Relaxed structures from a DFT study of B2H6 adsorbed on aminated monoclinic HfO2(001), with 3.8 bridging NH2 and 3.8 bridging OH per nm²

They can include metastable forms and reference structures, such as a clean host or a free molecule. Learned potentials proposed many of the starting structures, and made any amorphous part.

A slab (B2H30Hf32N8O64), relaxed in r2SCAN+rVV10 with the first 40 atoms held:
136
Lattice="10.179 0 0 0 10.3684 0 0 0 33" pbc="T T F"
H 4.284 1.05 5.001
H 9.373 1.047 5
H 4.287 6.232 5
H 9.374 6.232 5.001
H 3.098 2.048 5.49
H 8.188 2.046 5.488
H 3.101 7.231 5.486
H 8.187 7.23 5.488
N 3.767 1.36 5.815
N 8.857 1.359 5.814
N 3.769 6.543 5.813
N 8.856 6.543 5.814
O 4.429 3.962 6.258
O 9.518 3.962 6.258
O 4.428 9.146 6.258
O 9.518 9.146 6.258
H 0.518 0.019 6.366
H 5.608 0.019 6.365
H 0.519 5.203 6.365
H 5.607 5.203 6.369
O 1.145 0.739 6.639
O 6.234 0.739 6.64
O 1.146 5.925 6.638
O 6.234 5.923 6.642
Hf 2.993 4.974 7.156
Hf 8.082 4.974 7.157
Hf 2.992 10.159 7.157
Hf 8.082 10.158 7.157
Hf 5.071 2.413 7.383
Hf 10.161 2.412 7.382
Hf 5.071 7.597 7.383
Hf 10.16 7.596 7.383
O 1.775 3.385 7.637
O 6.864 3.384 7.637
O 1.775 8.568 7.637
O 6.864 8.569 7.637
O 3.574 1.24 8.471
O 8.664 1.239 8.471
O 3.574 6.424 8.47
O 8.663 6.423 8.471
O 4.039 3.897 8.774
O 9.128 3.897 8.774
O 4.039 9.082 8.774
O 9.127 9.081 8.775
O 0.782 1.69 9.328
O 5.872 1.689 9.328
O 0.782 6.875 9.328
O 5.872 6.874 9.328
Hf 2.464 2.776 9.656
Hf 7.553 2.776 9.657
Hf 2.464 7.96 9.656
Hf 7.552 7.961 9.658
Hf 4.699 0.223 10.111
Hf 9.787 0.223 10.11
Hf 4.698 5.407 10.109
Hf 9.786 5.407 10.11
O 1.32 4.3 10.367
O 6.408 4.298 10.37
O 1.321 9.486 10.366
O 6.41 9.484 10.372
O 3.128 1.333 11.048
O 8.217 1.333 11.048
O 3.128 6.517 11.045
O 8.216 6.518 11.047
O 3.624 3.839 11.331
O 8.713 3.84 11.33
O 3.626 9.024 11.331
O 8.714 9.025 11.334
O 0.34 0.868 12.014
O 5.43 0.87 12.017
O 0.338 6.052 12.014
O 5.431 6.055 12.012
Hf 7.146 4.949 12.269
Hf 2.056 4.95 12.266
Hf 2.056 10.132 12.268
Hf 7.149 10.135 12.274
Hf 4.285 2.401 12.722
Hf 9.375 2.4 12.721
Hf 4.292 7.588 12.72
Hf 9.377 7.587 12.722
O 0.893 3.467 13.031
O 5.976 3.471 13.037
O 0.9 8.64 13.022
O 5.987 8.651 13.036
O 2.704 1.276 13.614
O 7.799 1.28 13.616
O 2.714 6.46 13.608
O 7.797 6.463 13.612
O 3.185 3.94 13.901
O 8.275 3.94 13.899
O 3.191 9.124 13.9
O 8.283 9.13 13.912
O 10.05 1.822 14.747
O 10.054 6.996 14.749
O 4.951 1.82 14.754
O 4.965 7 14.753
Hf 1.676 2.761 14.979
Hf 6.762 2.759 14.987
Hf 1.682 7.934 14.978
Hf 6.771 7.945 14.99
Hf 3.748 0.21 15.227
Hf 8.838 0.223 15.245
Hf 3.755 5.396 15.224
Hf 8.839 5.396 15.225
O 0.525 4.45 15.686
O 5.613 4.452 15.702
O 0.527 9.624 15.655
O 5.608 9.636 15.689
H 1.145 5.168 15.983
H 6.236 5.17 15.994
H 1.142 10.337 15.967
H 6.23 10.361 15.975
O 2.307 1.223 16.144
O 7.37 1.218 16.133
O 2.319 6.403 16.136
O 7.406 6.409 16.14
N 2.977 3.821 16.561
N 8.074 3.817 16.553
N 2.977 9.004 16.557
N 8.069 9.009 16.566
H 3.648 3.14 16.897
H 8.752 3.132 16.871
H 3.641 8.31 16.88
H 8.737 8.32 16.89
H 7.56 4.117 17.373
H 2.472 4.166 17.37
H 2.447 9.298 17.369
H 7.548 9.314 17.379
H 9.7 1.234 17.581
H 1.37 1.912 18.165
B 0.353 1.131 18.433
H 0.749 0.063 18.771
H 0.451 3.625 18.808
B 0.902 2.592 19.191
H 10.094 1.782 19.496
H 1.711 2.546 20.061

A slab (B2H30Hf32N8O64), relaxed in r2SCAN+rVV10 with the first 40 atoms held:
136
Lattice="10.179 0 0 0 10.3684 0 0 0 33" pbc="T T F"
H 4.284 1.05 5.001
H 9.373 1.047 5
H 4.287 6.232 5
H 9.374 6.232 5.001
H 3.098 2.048 5.49
H 8.188 2.046 5.488
H 3.101 7.231 5.486
H 8.187 7.23 5.488
N 3.767 1.36 5.815
N 8.857 1.359 5.814
N 3.769 6.543 5.813
N 8.856 6.543 5.814
O 4.429 3.962 6.258
O 9.518 3.962 6.258
O 4.428 9.146 6.258
O 9.518 9.146 6.258
H 0.518 0.019 6.366
H 5.608 0.019 6.365
H 0.519 5.203 6.365
H 5.607 5.203 6.369
O 1.145 0.739 6.639
O 6.234 0.739 6.64
O 1.146 5.925 6.638
O 6.234 5.923 6.642
Hf 2.993 4.974 7.156
Hf 8.082 4.974 7.157
Hf 2.992 10.159 7.157
Hf 8.082 10.158 7.157
Hf 5.071 2.413 7.383
Hf 10.161 2.412 7.382
Hf 5.071 7.597 7.383
Hf 10.16 7.596 7.383
O 1.775 3.385 7.637
O 6.864 3.384 7.637
O 1.775 8.568 7.637
O 6.864 8.569 7.637
O 3.574 1.24 8.471
O 8.664 1.239 8.471
O 3.574 6.424 8.47
O 8.663 6.423 8.471
O 4.039 3.897 8.774
O 9.128 3.897 8.774
O 4.039 9.082 8.774
O 9.127 9.081 8.776
O 0.782 1.69 9.328
O 5.872 1.689 9.328
O 0.782 6.874 9.328
O 5.872 6.874 9.328
Hf 2.464 2.776 9.657
Hf 7.553 2.776 9.657
Hf 2.464 7.96 9.656
Hf 7.552 7.961 9.658
Hf 4.699 0.222 10.111
Hf 9.787 0.223 10.11
Hf 4.698 5.407 10.109
Hf 9.786 5.407 10.11
O 1.32 4.3 10.367
O 6.408 4.298 10.37
O 1.321 9.486 10.366
O 6.41 9.483 10.373
O 3.128 1.333 11.048
O 8.217 1.333 11.048
O 3.128 6.517 11.045
O 8.216 6.518 11.047
O 3.624 3.839 11.331
O 8.713 3.839 11.33
O 3.626 9.023 11.33
O 8.714 9.025 11.335
O 0.34 0.868 12.014
O 5.431 0.87 12.017
O 0.338 6.051 12.014
O 5.431 6.055 12.012
Hf 7.146 4.949 12.269
Hf 2.056 4.95 12.266
Hf 2.056 10.131 12.267
Hf 7.149 10.135 12.275
Hf 4.285 2.4 12.722
Hf 9.375 2.4 12.721
Hf 4.292 7.587 12.72
Hf 9.377 7.587 12.722
O 0.892 3.466 13.031
O 5.976 3.471 13.037
O 0.901 8.639 13.021
O 5.987 8.651 13.036
O 2.704 1.276 13.614
O 7.799 1.28 13.616
O 2.714 6.46 13.608
O 7.797 6.463 13.612
O 3.184 3.94 13.901
O 8.275 3.94 13.899
O 3.191 9.124 13.899
O 8.283 9.13 13.913
O 10.05 1.821 14.748
O 10.055 6.996 14.749
O 4.951 1.82 14.754
O 4.965 7 14.753
Hf 1.675 2.761 14.978
Hf 6.762 2.759 14.986
Hf 1.683 7.933 14.977
Hf 6.771 7.944 14.99
Hf 3.748 0.21 15.227
Hf 8.838 0.223 15.247
Hf 3.754 5.396 15.224
Hf 8.839 5.396 15.225
O 0.525 4.45 15.686
O 5.612 4.452 15.702
O 0.528 9.623 15.653
O 5.607 9.635 15.69
H 1.145 5.168 15.985
H 6.236 5.17 15.993
H 1.143 10.338 15.964
H 6.229 10.359 15.978
O 2.306 1.223 16.143
O 7.368 1.218 16.133
O 2.318 6.403 16.136
O 7.407 6.409 16.14
N 2.977 3.819 16.56
N 8.074 3.817 16.554
N 2.977 9.004 16.557
N 8.068 9.009 16.567
H 3.649 3.137 16.893
H 8.748 3.132 16.874
H 3.642 8.311 16.881
H 8.733 8.317 16.893
H 7.558 4.12 17.372
H 2.471 4.159 17.37
H 2.445 9.297 17.369
H 7.545 9.314 17.38
H 9.673 1.214 17.567
H 1.347 1.87 18.16
B 0.319 1.101 18.424
H 0.706 0.028 18.759
H 0.44 3.593 18.797
B 0.88 2.557 19.183
H 10.068 1.75 19.49
H 1.686 2.505 20.055

A slab (B2H30Hf32N8O64), relaxed in r2SCAN+rVV10 with the first 40 atoms held:
136
Lattice="10.179 0 0 0 10.3684 0 0 0 33" pbc="T T F"
H 4.284 1.05 5.001
H 9.373 1.047 5
H 4.287 6.232 5
H 9.374 6.232 5.001
H 3.098 2.048 5.49
H 8.188 2.046 5.488
H 3.101 7.231 5.486
H 8.187 7.23 5.488
N 3.767 1.36 5.815
N 8.857 1.359 5.814
N 3.769 6.543 5.813
N 8.856 6.543 5.814
O 4.429 3.962 6.258
O 9.518 3.962 6.258
O 4.428 9.146 6.258
O 9.518 9.146 6.258
H 0.518 0.019 6.366
H 5.608 0.019 6.365
H 0.519 5.203 6.365
H 5.607 5.203 6.369
O 1.145 0.739 6.639
O 6.234 0.739 6.64
O 1.146 5.925 6.638
O 6.234 5.923 6.642
Hf 2.993 4.974 7.156
Hf 8.082 4.974 7.157
Hf 2.992 10.159 7.157
Hf 8.082 10.158 7.157
Hf 5.071 2.413 7.383
Hf 10.161 2.412 7.382
Hf 5.071 7.597 7.383
Hf 10.16 7.596 7.383
O 1.775 3.385 7.637
O 6.864 3.384 7.637
O 1.775 8.568 7.637
O 6.864 8.569 7.637
O 3.574 1.24 8.471
O 8.664 1.239 8.471
O 3.574 6.424 8.47
O 8.663 6.423 8.471
O 4.039 3.898 8.774
O 9.127 3.897 8.775
O 4.038 9.082 8.774
O 9.128 9.081 8.774
O 0.783 1.69 9.327
O 5.872 1.69 9.328
O 0.782 6.874 9.328
O 5.872 6.874 9.329
Hf 2.464 2.776 9.656
Hf 7.553 2.776 9.658
Hf 2.464 7.96 9.656
Hf 7.553 7.96 9.657
Hf 4.698 0.223 10.11
Hf 9.787 0.223 10.11
Hf 4.699 5.407 10.111
Hf 9.787 5.407 10.11
O 1.321 4.301 10.367
O 6.41 4.299 10.372
O 1.319 9.483 10.368
O 6.409 9.483 10.37
O 3.128 1.333 11.046
O 8.217 1.334 11.047
O 3.128 6.517 11.047
O 8.217 6.517 11.048
O 3.626 3.839 11.33
O 8.714 3.841 11.335
O 3.624 9.023 11.331
O 8.713 9.023 11.33
O 0.338 0.868 12.014
O 5.43 0.87 12.013
O 0.34 6.053 12.014
O 5.43 6.054 12.017
Hf 2.056 4.948 12.267
Hf 7.149 4.951 12.274
Hf 2.056 10.134 12.266
Hf 7.146 10.133 12.269
Hf 4.291 2.403 12.72
Hf 9.376 2.402 12.723
Hf 4.285 7.585 12.721
Hf 9.376 7.585 12.721
O 0.899 3.458 13.024
O 5.986 3.467 13.036
O 0.892 8.652 13.033
O 5.977 8.654 13.036
O 2.713 1.277 13.609
O 7.797 1.279 13.612
O 2.705 6.461 13.614
O 7.8 6.464 13.615
O 3.19 3.94 13.899
O 8.282 3.945 13.912
O 3.185 9.125 13.9
O 8.275 9.124 13.899
O 10.053 1.812 14.749
O 4.964 1.817 14.755
O 4.952 7.003 14.754
O 10.051 7.003 14.751
Hf 1.681 2.749 14.976
Hf 6.771 2.76 14.99
Hf 1.676 7.947 14.981
Hf 6.763 7.943 14.985
Hf 3.753 0.212 15.226
Hf 8.839 0.211 15.226
Hf 3.75 5.394 15.227
Hf 8.839 5.406 15.246
O 0.528 4.438 15.668
O 5.608 4.451 15.69
O 0.525 9.637 15.686
O 5.612 9.637 15.698
H 1.145 5.155 15.966
H 6.231 5.176 15.977
H 1.147 10.355 15.983
H 6.235 10.354 15.991
O 2.314 1.219 16.136
O 7.407 1.225 16.141
O 2.31 6.408 16.142
O 7.371 6.401 16.132
N 2.985 3.814 16.554
N 8.069 3.825 16.568
N 2.981 9.003 16.556
N 8.072 9 16.551
H 3.66 3.121 16.859
H 8.734 3.132 16.893
H 3.652 8.316 16.879
H 8.743 8.312 16.872
H 2.446 4.064 17.375
H 7.548 4.131 17.381
H 2.462 9.311 17.371
H 7.554 9.301 17.369
H 9.708 6.22 17.656
H 1.495 6.197 18.248
B 0.308 6.732 18.402
H 0.42 7.916 18.448
H 1.089 4.526 19.355
B 1.237 5.704 19.441
H 0.065 6.273 19.615
H 2.005 6.18 20.215

A slab (B2H30Hf32N8O64), relaxed in r2SCAN+rVV10 with the first 40 atoms held:
136
Lattice="10.179 0 0 0 10.3684 0 0 0 33" pbc="T T F"
H 4.284 1.05 5.001
H 9.373 1.047 5
H 4.287 6.232 5
H 9.374 6.232 5.001
H 3.098 2.048 5.49
H 8.188 2.046 5.488
H 3.101 7.231 5.486
H 8.187 7.23 5.488
N 3.767 1.36 5.815
N 8.857 1.359 5.814
N 3.769 6.543 5.813
N 8.856 6.543 5.814
O 4.429 3.962 6.258
O 9.518 3.962 6.258
O 4.428 9.146 6.258
O 9.518 9.146 6.258
H 0.518 0.019 6.366
H 5.608 0.019 6.365
H 0.519 5.203 6.365
H 5.607 5.203 6.369
O 1.145 0.739 6.639
O 6.234 0.739 6.64
O 1.146 5.925 6.638
O 6.234 5.923 6.642
Hf 2.993 4.974 7.156
Hf 8.082 4.974 7.157
Hf 2.992 10.159 7.157
Hf 8.082 10.158 7.157
Hf 5.071 2.413 7.383
Hf 10.161 2.412 7.382
Hf 5.071 7.597 7.383
Hf 10.16 7.596 7.383
O 1.775 3.385 7.637
O 6.864 3.384 7.637
O 1.775 8.568 7.637
O 6.864 8.569 7.637
O 3.574 1.24 8.471
O 8.664 1.239 8.471
O 3.574 6.424 8.47
O 8.663 6.423 8.471
O 4.038 3.897 8.774
O 9.128 3.897 8.774
O 4.039 9.082 8.774
O 9.127 9.081 8.776
O 0.782 1.69 9.327
O 5.872 1.689 9.328
O 0.782 6.874 9.328
O 5.871 6.875 9.328
Hf 2.464 2.776 9.656
Hf 7.553 2.776 9.657
Hf 2.464 7.96 9.656
Hf 7.552 7.961 9.658
Hf 4.699 0.222 10.111
Hf 9.787 0.223 10.11
Hf 4.697 5.407 10.109
Hf 9.786 5.407 10.11
O 1.319 4.299 10.368
O 6.409 4.298 10.37
O 1.321 9.485 10.367
O 6.41 9.484 10.372
O 3.128 1.333 11.048
O 8.217 1.333 11.048
O 3.128 6.517 11.045
O 8.216 6.518 11.047
O 3.624 3.839 11.331
O 8.713 3.839 11.33
O 3.626 9.023 11.33
O 8.714 9.025 11.335
O 0.34 0.869 12.014
O 5.43 0.87 12.017
O 0.338 6.052 12.014
O 5.43 6.054 12.013
Hf 7.146 4.949 12.269
Hf 2.056 4.95 12.266
Hf 2.056 10.132 12.268
Hf 7.149 10.135 12.274
Hf 4.285 2.401 12.722
Hf 9.376 2.401 12.721
Hf 4.292 7.587 12.72
Hf 9.376 7.587 12.722
O 0.892 3.467 13.033
O 5.977 3.47 13.036
O 0.899 8.642 13.024
O 5.987 8.651 13.036
O 2.704 1.276 13.614
O 7.8 1.28 13.616
O 2.713 6.462 13.608
O 7.797 6.463 13.612
O 3.185 3.941 13.9
O 8.275 3.94 13.898
O 3.19 9.125 13.899
O 8.282 9.13 13.912
O 10.053 6.997 14.749
O 4.952 1.82 14.754
O 10.051 1.82 14.752
O 4.964 7.002 14.754
Hf 1.676 2.763 14.981
Hf 6.763 2.759 14.986
Hf 1.682 7.933 14.976
Hf 6.771 7.944 14.99
Hf 3.749 0.21 15.227
Hf 8.839 0.222 15.246
Hf 3.753 5.396 15.225
Hf 8.839 5.396 15.225
O 0.525 4.454 15.686
O 5.612 4.453 15.698
O 0.528 9.622 15.667
O 5.608 9.636 15.688
H 1.147 5.172 15.983
H 6.236 5.17 15.991
H 1.144 10.339 15.968
H 6.231 10.36 15.976
O 2.31 1.225 16.143
O 7.372 1.218 16.132
O 2.315 6.403 16.136
O 7.407 6.41 16.14
N 2.981 3.82 16.556
N 8.072 3.816 16.551
N 2.985 8.999 16.555
N 8.068 9.009 16.568
H 3.651 3.131 16.878
H 8.743 3.128 16.871
H 3.659 8.307 16.862
H 8.733 8.317 16.893
H 2.463 4.127 17.371
H 7.555 4.118 17.369
H 2.445 9.252 17.375
H 7.545 9.314 17.38
H 9.723 1.017 17.675
H 1.518 1.034 18.247
B 0.325 1.558 18.399
H 0.422 2.744 18.411
H 1.138 9.755 19.398
B 1.277 0.567 19.454
H 0.101 1.128 19.626
H 2.048 1.07 20.207
